Simulation summary

At the DD-r²SCANH level, Ga$_3$P$_2$As (space group No. 119) (-2% biaxial strain in the (001) plane) shows a theoretical smallest direct gap of 2.323 eV.
At the optPBE-vdW level, SiO$_2$ (space group No. 14) (-2.4% biaxial strain in the (001) plane) shows an energy relative to the unstrained cell of 2.842 meV/atom and a mean in-plane stress, positive in tension of -1.114 GPa.
According to HISS, InCuAgSc (space group No. 216) has a density of states within about 0.2 eV of the Fermi level of 0.282 states/eV per atom, a mean Fermi velocity of 7.656 10⁵ m/s, a shear modulus (Hill average) of 40.28 GPa, a Young's modulus (Hill average) of 106.2 GPa, an elastic constant C11 of 120.1 GPa and an elastic constant C12 of 86.26 GPa.
At the r2SCAN meta-GGA level, Al$_3$Ag$_2$LiO$_6$ (space group No. 12) shows a static permittivity of 10.1.
At the EAM (force field) level, Ni$_3$Zr$_5$ (space group No. 123) shows a shear modulus (Hill average) of 46.20 GPa, a Young's modulus (Hill average) of 122.6 GPa, an elastic constant C11 of 152.6 GPa, an elastic constant C12 of 91.45 GPa, an elastic constant C13 of 105.4 GPa and an elastic constant C33 of 158.9 GPa.
According to PET-OMAD-S (machine-learned potential), SnGa$_2$MgN$_4$ (space group No. 121) has a lowest optical phonon at the zone centre (negative if imaginary) of 166.6 cm⁻¹, a mean lattice thermal conductivity at 300 K of 57.62 W/(m K), a lattice thermal conductivity across the c axis at 300 K of 57.88 W/(m K), a lattice thermal conductivity along the c axis at 300 K of 57.09 W/(m K) and a mean lattice thermal conductivity at 300 K with a single isotope of each element of 63.54 W/(m K).
According to SCAN+rVV10, C3BrN (space group P21/m) has a volume of 17.9 Å³/atom.
According to PET-OMat-S (machine-learned potential), AlIn$_2$BAs$_4$ (space group No. 38) has a bulk modulus of 62 GPa.
At the SCAN+rVV10 level, Sn$_2$CoI$_6$ (space group No. 12) (remark: doubtful: the run may have ended in a false, metastable or unconverged electronic or spin state) shows a largest spin moment on one atom of 2.348 μB.
According to PBEsol+SOC, SnHf$_3$ (space group No. 221) has a lowest optical phonon at the zone centre (negative if imaginary) of 123.7 cm⁻¹.
At the SCAN+rVV10 level, Pb4S3Se (space group P4/mmm) shows a theoretical band gap of 0.44 eV.
According to HSE06 hybrid DFT, AuLaSO$_2$ (space group No. 4) has a theoretical smallest direct gap of 2.556 eV.
At the DFT (PBEsol) level, AgLaSrSSe$_2$ (space group No. 63) shows a bulk modulus of 51 GPa.
At the r2SCAN meta-GGA level, Ni$_2$BaP$_2$ (space group No. 139) (+1.2% biaxial strain in the (001) plane) shows a volume of 18.6 Å³/atom.
At the r²SCAN+D3(BJ) level, MoW$_2$S$_5$Te (space group No. 8) shows a volume of 19.5 Å³/atom.
According to rVV10, Ti$_2$ZrSe$_6$ (space group No. 148) has an elastic constant C33 of 42.80 GPa, an elastic constant C44 of 12.19 GPa and a Poisson's ratio (Hill average) of 0.250.
According to r2SCAN meta-GGA, Sr6Ca2N4Se (space group R3m) has a lowest optical phonon at the zone centre (negative if imaginary) of 59.00 cm⁻¹.
At the MACE-MPA-0 (machine-learned potential) level, VCsCl$_6$ (space group No. 216) shows a bulk modulus of 2 GPa.
At the DFT-LDA level, Ti$_3$C$_2$N (space group No. 164) (+2.4% uniaxial strain along [1-100]) shows a density of states within about 0.2 eV of the Fermi level of 0.244 states/eV per atom.
At the r2SCAN meta-GGA level, RhAgSrH$_6$ (space group No. 216) (on the lattice of CaAgRhH6) shows a theoretical smallest direct gap of 3.490 eV.
According to DFT (PBEsol), AlCoIrZr (space group No. 216) (+2.4% biaxial strain in the (001) plane, other dimensions held) has a lowest optical phonon at the zone centre (negative if imaginary) of 145.9 cm⁻¹.
According to r2SCAN meta-GGA, MoWTa$_4$ (space group No. 123) has a density of states within about 0.2 eV of the Fermi level of 0.930 states/eV per atom, a Drude plasma energy (mean over directions) of 6.678 eV, a Drude plasma energy (in the basal plane) of 7.338 eV, a Drude plasma energy (along c) of 5.108 eV, a resistivity times mean free path, ρλ (mean over directions) of 6.802 10⁻¹⁶ Ω m² and a resistivity times mean free path, ρλ (in the basal plane) of 5.603 10⁻¹⁶ Ω m².
At the r2SCAN meta-GGA level, Nb$_2$La$_5$O$_{12}$ (space group No. 12) (remark: without LO-TO splitting) shows a top optical phonon of 709 cm-1.
At the r2SCAN meta-GGA level, K2LiIrBr6 (space group P-3m1) shows a lowest optical phonon at the zone centre (negative if imaginary) of -26.17 cm⁻¹, a mean electronic relative permittivity of 3.236, a long-wavelength refractive index (mean over directions) of 1.799 and a birefringence (extraordinary less ordinary index) of -0.021.